At the PBEsol ΔSCF on r²SCAN+rVV10 geometries level, a surface Co atom (bonded to 9 Co, and to Mo of the adsorbate; 0.1 Å below the adsorbate-free surface's top heavy atom) beside the adsorbed product of the step MoO2Cl2 → MoO2Cl* + Cl* on bare Co(0001) (coverage 1.19 per nm²) (remark: its lab check passed, but had no case like this; the product may have lower forms; about the mean of a spin-split line) shows a Co 2p3/2 BE shift from the substrate signal of 0.15 eV.